First-principles data

1. amorphous InGaZnO4, Ga atom (bonded to 5 O; 3.64 Å from the defect) at interstitial H (charge -1; as H on metal; nearest metals In at 1.7 Å, Ga at 2.4 Å, In at 2.6 Å, In at 3.1 Å and In at 3.2 Å): r2SCAN meta-GGA (remark: such values missed their lab check; a learned potential made the glass; usually not the lowest form at this charge) quadrupole coupling C_Q of ⁷¹Ga -21.7 MHz, field-gradient asymmetry η 0.88